r2SCAN run on zinc-blende indium(III) phosphide, substitutional Hf on the In site, charge +1, atom: P with 1 Hf at 2.50 Å and 3 In at 2.60 to 2.61 Å, 2.5 Å from the defect finished: net Bader charge on P in the ground state = -1.04 e, P Bader charge variation ΔQ with respect to the perfect lattice = -0.22 e
r2SCAN run on Ni2Al3 in P-3m1, P_{i} migration, at rest P takes a site of Al and pushes that atom out, at the highest saddle for diffusion in three dimensions, P next to 4 Ni and 5 Al, host Al/Ni displaced off the lattice sites finished: Bader charge on P = -1.06 e, volume of the P atom's Bader basin = 19.0 Å³
r2SCAN run on phosphorus interstitial in amorphous W64B20N16, relaxed from the largest voids, mean over sites (remark: a learned potential made the glass) finished: QTAIM charge of P at the saddle point of the hop with the smallest migration barrier = -0.82 e, volume of the Bader basin of P at the easiest hop's saddle = 15.2 Å³, local magnetic moment of P at the transition state of the lowest-barrier jump = 0 Bohr magnetons, P nearest-neighbor distance in the transition state of the easiest hop = 2.16 Å
r2SCAN run on P substituting for Zr in amorphous Ni50Zr50, mean over sites (remark: a learned potential made the glass) finished: Bader charge of P = -1.10 e, V_B(P) = 18.6 Å³, magnetic moment on P = 0 Bohr magnetons, minimum interatomic distance to P = 2.27 Å
r2SCAN run on phosphorus interstitial in amorphous Ir45Ta55, relaxed from the largest voids, mean over sites (remark: a learned potential made the glass) finished: Bader effective charge of P at its stable site, positive for electron loss = -0.77 e, Bader volume of P at rest = 14.0 Å³, magnetic moment of P at rest = 0 Bohr magnetons, d_NN of P at its relaxed site = 2.32 Å